We ran r2SCAN on Co₃Pt₂PdNi₂ (Pmmm) (+2.4% axial strain along [001] at fixed cross-section) and found that its calculated bandgap is 0.00 eV.

When In₇GaP₅Sb₃ (R3m) is calculated with TASK (remark: doubtful: the gap is so narrow that the bands may be crossed or inverted), the calculated bandgap is 0.11 eV.

We ran HSE06+D3 on Br (I-43m) and found that its calculated bandgap is 2.23 eV.

When Co₂NiMoO₆ (R3) is calculated with HSE06 (remark: doubtful), the calculated bandgap is 1.14 eV.